Within r2SCAN+U, SrLaMnSbO6 [Pc] is found to have a formation energy of -2.7 eV atom⁻¹.

monoclinic CaScAlSiO6 [C2] was studied in r2SCAN, where its formation energy equals -3.4 eV atom⁻¹.